Computed values

VBeGe in P63/mmc
functional: DFT (r2SCAN)
energy of formation: -0.2 eV per atom